{"formula": "clean TiN(100) surface", "case": "surface Ti atom (bonded to 5 N, and to O of the adsorbate; level with the adsorbate-free surface's top heavy atom; one of 2 alike) beside intact adsorbed CO2, coverage 0.86 per nm²", "xc": "RPBE ΔSCF on r2SCAN+rVV10 geometries", "remark": "its lab check passed, but had no case like this; its calibration, in a metal, may not carry over", "core-level Ti 2p3/2 binding energy (from the Fermi level, calibrated to one measured line) [eV]": 455.01}
{"formula": "clean C54 TiSi2(001) surface", "case": "surface Ti atom (bonded to 8 Si, and to F of the adsorbate; 0.1 Å above the adsorbate-free surface's top heavy atom) beside intact adsorbed MoF6, coverage 0.64 per nm²", "xc": "r2SCAN ΔSCF on r2SCAN+rVV10 geometries", "remark": "its lab check passed, but had no case like this; the thin slab distorts; the surface is metastable, as it has a lower form; partly dissociated, with a bond stretched by over 18%; its calibration, in a metal, may not carry over; at best metastable, as a reacted form is lower; a bond of the surface opens", "core-level Ti 2p3/2 binding energy (from the Fermi level, calibrated to one measured line) [eV]": 454.21}